Calculated properties

## cubic zinc-blende AlN with Ge substituted on 12.5% of the cation sites and 4.17% of the cation sites left vacant for charge compensation, fully relaxed, single Al₄₀Ge₆N₄₈ SQS
r2SCAN+rVV10 results
cell volume normalised by the number of cation sites: 20.95 Å^3

## amorphous In-Ga-Zn oxide (In:Ga:Zn = 4:2:3), O atom (bonded to 2 In and 2 Zn; 3.08 Å from the defect) at an O vacancy holding one H (charge -1; as H on metal; the missing O was bonded to 3 In and 1 Zn; nearest metals In at 1.9 Å, In at 2.2 Å, In at 2.2 Å, In at 2.4 Å and Zn at 2.9 Å)
r²SCAN results
remark: such values missed their lab check; a learned potential made the glass; it may ionize in a larger cell; metals trap two of the electrons, and in HSE06 such forms are almost never as stable as charge +1
¹⁷O quadrupole coupling C_Q (eQV_zz/h): 3.07 MHz
quadrupole asymmetry parameter η: 0.54

## monoclinic HfO2 (P21/c), N on O's site next to interstitial H, on the O site with 3 Hf neighbours at a mean 2.08 Å, net spin 1 μB at charge +1 and 0 μB at charge 0
HSE results
remark: one charge is never the lowest (negative U); the host also self-traps holes; such energies were too low in their lab check
vertical photoionisation energy for hole release from charge state +1: 2.55 eV

## single Cu atom adsorbed on Mo(110) at a biaxial strain of −3%
r2SCAN+rVV10 results
remark: not checked against measurements
hopping diffusion barrier E_hop along the lowest-barrier direction: 0.248 eV

## Li dopant on the Zn sublattice at the (11-20)-plane 180° domain wall in wurtzite ZnO, armchair IDB, q = -1, 116 Å² of boundary per defect
HSE06 on r2SCAN+rVV10 geometries results
remark: not checked against measurements; uncorrected for its images' field, which can attract the wall
E_b to the domain wall (positive if attractive): 0.025 eV
magnitude of the energy change of the defect from one domain to the other: 0.001 eV

## RuAl (Pm-3m), P trapped at a vacancy of Al, P next to 8 Ru and 6 Al
PBEsol on rescaled r2SCAN geometries results
remark: not checked against measurements; the lone vacancy reconstructs, with one Ru atom moved from its own site to a site of Al
interstitial P–vacancy binding energy without zero-point correction (positive = attractive): 7.05 eV
E_b(P–vacancy) for interstitial P (positive = bound, incl. r²SCAN ZPE): 7.09 eV

## monoclinic zirconium(IV) oxide (#14), substitutional Ca impurity at the Zr site (CaZr), μ_tot(q = 0) = 0 μB, μ_tot(q = -1) = 1 μB
HISS results
remark: one charge is never the lowest (negative U); such values missed their lab check
Franck–Condon shift d_FC in charge state -1, from the geometry of charge state 0: 4.17 eV

## gaseous Zn(NCO)2
PBE0-D3(BJ) results
molecular dipole moment: 0.61 D
energy of the highest occupied molecular orbital: -8.57 eV
calculated HOMO-LUMO energy gap: 7.11 eV
ZPE: 70.1 kJ mol⁻¹
S°(298 K): 365 J/(mol K)
harmonic frequency of the strongest IR band: 2362 1/cm